{"compound": "WB4", "space_group": "P63/mmc", "method": "DFT-r2SCAN", "room-temperature resistivity [μΩ-cm]": 13.2}
{"compound": "CdZn4Se4Te", "space_group": "R3m", "system": "+1.6% biaxial strain in the (11-20) plane, other dimensions held", "method": "SevenNet-l3i5 (machine-learned potential)", "E(ε) − E(0) [meV per atom]": 4.765, "average in-plane stress (tensile positive) [GPa]": 1.778}
{"compound": "ilmenite-type MnNiO3", "space_group": "R-3", "method": "PBEsol+DMFT", "maximum long-time d-shell magnetic moment in the paramagnetic phase [Bohr magnetons]": 2.936, "largest instantaneous d-shell magnetic moment [Bohr magnetons]": 3.124}
{"compound": "Heusler NbRu2Al", "system": "+0.5% [111] uniaxial strain", "method": "DFT-r2SCAN", "lowest zone-center optical phonon frequency (negative if imaginary) [cm-1]": 201.8}
{"compound": "B2 NiMn", "space_group": "Pm-3m", "system": "+4.5% uniaxial strain along [001]", "method": "PET-OMat-S (machine-learned potential)", "E(ε) − E(0) [meV per atom]": 2.658, "σ (uniaxial, tension positive) [GPa]": 1.374}
{"compound": "Ba2Cd2Au4LiZn", "space_group": "C222", "method": "DFT (LDA)", "remark": "doubtful", "DOS within ~0.2 eV of E_F [states/eV per atom]": 0.428}
{"compound": "Al4Se3Po2", "space_group": "C2/m", "method": "DFT-PBEsol", "calculated bandgap energy [eV]": 0.00}
{"compound": "ordered GaP0.8Sb0.2", "space_group": "R3m", "system": "under 4.5 GPa pressure", "method": "evGW0@r2SCAN", "remark": "doubtful", "calculated bandgap energy [eV]": 0.85}